Simulation summary

1. Fe3Zr (R-3m), (01-12) surface: r²SCAN γ_surf 2.37 J/m2
2. FeMgO10Ti4 (Amm2), (011) surface: r²SCAN γ_surf 0.93 J/m2
3. SrRh6As4 (P-6m2), (10-10) surface: r²SCAN γ_surf 1.31 J/m2
4. GeN3P (P21), (10-1) surface: r²SCAN γ_surf 1.36 J/m2
5. CdGaSSb (R3m), (01-18) surface: r2SCAN+rVV10 γ_surf 0.61 J/m2
6. Hf2Ni3P3 (Pnma), (102) surface, spin-restricted: r²SCAN γ_surf 1.67 J/m2
7. Ca3PbSe4 (Pm-3m), (100) surface: r2SCAN+rVV10 γ_surf 0.51 J/m2
8. Co2NiV (R-3m), (01-12) surface: r²SCAN γ_surf 2.61 J/m2
9. rhombohedral Nb2O6Pb (R3m), (11-20) surface: r²SCAN γ_surf 0.95 J/m2
10. chalcopyrite MgSiP2 (I-42d), (102) surface: r2SCAN+rVV10 γ_surf 1.03 J/m2
11. CaAc2Ge2 (P4/mbm), (100) surface: r2SCAN+rVV10 γ_surf 1.09 J/m2
12. CNbZr2 (C2/m), (201) surface: r²SCAN (remark: perhaps lowered by a distortion) γ_surf 1.39 J/m2